First-principles data

## Ga2 Ir1 Ni2 Pt1 Ti2 [No. 115], constrained to the Ti2IrPtNi2Al2 lattice
DFT (r2SCAN) results
DOS near E_F (about ±0.2 eV): 0.770 states/eV per atom

## Pd1 Sr1 Tl1 [No. 189]
DFT (PBEsol) results
remark: doubtful
DOS near E_F (about ±0.2 eV): 0.425 states/eV per atom

## C2 N1 Sc6 [No. 12]
DFT (PBEsol) results
DOS near E_F (about ±0.2 eV): 0.703 states/eV per atom

## Cd1 Cu2 Se1 Sn1 Te3 [No. 8], uniaxial strain ∥ [100]: -1%
DFT (PBEsol) results
DOS near E_F (about ±0.2 eV): 0.065 states/eV per atom
E(ε) − E(0): 0.501 meV/atom
uniaxial normal stress (compression negative): -0.553 GPa

## Ni2 Rh1 W1 [No. 139], (100) biaxial strain, ε = -1.5%
WC results
remark: doubtful: the average over energy may be far from the value at the Fermi level itself, and can even change the other way
DOS near E_F (about ±0.2 eV): 0.716 states/eV per atom

## SrYMg4Pt2 [Amm2], -1% uniaxial strain along [100]
DFT (PBEsol) results
DOS near E_F (about ±0.2 eV): 0.583 states/eV per atom
E(ε) − E(0): 0.413 meV/atom
uniaxial normal stress (compression negative): -0.598 GPa

## ordered Ta0.5Nb0.5Co2Mo [No. 115], constrained to the TaNbW4Mo2 lattice
DFT (PBEsol) results
DOS near E_F (about ±0.2 eV): 1.940 states/eV per atom
spin polarisation of the electronic states near the Fermi level: -21.91 %
highest spin magnetic moment among all atomic sites: 1.887 μB

## Ge2 In2 Ti1 V3 [No. 156]
hybrid DFT (HSE06) results
DOS near E_F (about ±0.2 eV): 0.606 states/eV per atom

## N5 Nb1 Ti4 [No. 139]
DFT (PBEsol) results
DOS near E_F (about ±0.2 eV): 0.406 states/eV per atom
polycrystalline shear modulus in the Voigt-Reuss-Hill approximation: 189.9 GPa
Hill Young's modulus E_H: 472.5 GPa
second-order elastic constant C11: 547.3 GPa
second-order elastic constant C12: 241.2 GPa
second-order elastic constant C13: 130.8 GPa

## Mn1 Pd4 Ti3 [No. 123], (001) biaxial strain, ε = -1.6%
SG4 results
DOS near E_F (about ±0.2 eV): 0.629 states/eV per atom
E(ε) − E(0): 3.558 meV/atom
mean in-plane stress σ_∥ (positive = tensile): -2.414 GPa

## In1 Ni1 Y1 [No. 12]
MS0 results
DOS near E_F (about ±0.2 eV): 0.603 states/eV per atom

## Ag1 Cu5 Ni2 [No. 12], (010) biaxial strain, ε = +2%
hybrid DFT (HSE06) results
DOS near E_F (about ±0.2 eV): 0.258 states/eV per atom
spin polarisation of the electronic states near the Fermi level: -13.37 %
highest spin magnetic moment among all atomic sites: 0.884 μB